wurtzite GaN, $\mathrm{As_{N}}$-$\mathrm{Mg_{Ga}}$, charge 0, spin 1/2, about C3v symmetry, nucleus: Ga with 4 N at 1.91 to 1.96 Å, 3.7 Å from the atom with the most spin, mean of 6 alike; r²SCAN on HSE06 geometries (remark: the isotropic part lacks core polarization; in a test radical the isotropic part was over 25% off the all-electron value); ⁶⁹Ga isotropic hyperfine coupling: -9.77 MHz; ⁶⁹Ga anisotropic hyperfine parameter b (A∥ = a + 2b): 0.30 MHz
β-Ga$_2$O$_3$, $\mathrm{Ag_{Ga}}$ center, charge 0, spin 1, on the Ga site with 6 O at a mean 2.00 Å, about Cs symmetry, nucleus: Ga with 6 O at 1.93 to 2.09 Å, 3.13 Å from the atom with the most spin, mean of 2 alike; DD-PBE0 on HSE06 geometries (remark: the isotropic part lacks core polarization); ⁶⁹Ga isotropic hyperfine coupling: -15.3 MHz; ⁶⁹Ga anisotropic hyperfine parameter b (A∥ = a + 2b): 0.17 MHz
cubic GaAs, $\mathrm{W_{i}}$ center, charge +1, spin 1/2, about C3v symmetry, nucleus: Ga with 4 As at 2.40 to 2.59 Å and 1 W at 2.58 Å, 2.58 Å from the atom with the most spin, mean of 3 alike; HSE06 hybrid DFT (remark: the isotropic part lacks core polarization); ⁶⁹Ga isotropic hyperfine coupling: -52.8 MHz; ⁶⁹Ga anisotropic hyperfine parameter b (A∥ = a + 2b): -1.84 MHz
zinc-blende GaP (F-43m), N on P's site next to a vacancy of Ga, charge -1, spin 1, about C3v symmetry, nucleus: Ga with 4 P at 2.36 to 2.37 Å, 4.6 Å from the atom with the most spin, mean of 6 alike; DD-PBE0 on HSE06 geometries (remark: the isotropic part lacks core polarization); ⁶⁹Ga isotropic hyperfine coupling: -4.23 MHz; ⁶⁹Ga anisotropic hyperfine parameter b (A∥ = a + 2b): -0.12 MHz